Calculated properties

Heusler MnNi2Ge (space group Fm-3m) by PET-OMat-S (machine-learned potential) (remark: without LO-TO splitting) -> highest optical phonon frequency at Γ 241 cm^-1
PtSe$_2$ (platinum diselenide), ultrathin sheet by PBEsol (remark: without LO-TO splitting) -> highest optical phonon frequency at Γ 237 cm^-1
tetragonal ordered Cd$_{0.5}$Zn$_{0.5}$Te (space group P$\bar{4}$m2, no. 115), -1% biaxial strain in the (001) plane by PBE (remark: without LO-TO splitting) -> highest optical phonon frequency at Γ 164 cm^-1
TaRuCoAl (space group P4mm), +1.5% biaxial strain in the (001) plane by PET-OMAD-S (machine-learned potential) (remark: without LO-TO splitting) -> highest optical phonon frequency at Γ 380 cm^-1
IrO$_2$ (iridium oxide), ultrathin sheet, +2% biaxial strain in its plane by vdW-DF (remark: without LO-TO splitting) -> highest optical phonon frequency at Γ 477 cm^-1
hcp Cu (space group P63/mmc) by PBE (remark: without LO-TO splitting) -> highest optical phonon frequency at Γ 240 cm^-1
hcp silver (space group P6$_3$/mmc, no. 194) by EAM (force field) (remark: without LO-TO splitting) -> highest optical phonon frequency at Γ 172 cm^-1
HgZn3S2Se2 (space group Pmm2) by PET-MAD-S 1.6+D3(BJ) (machine-learned potential) (remark: without LO-TO splitting) -> highest optical phonon frequency at Γ 305 cm^-1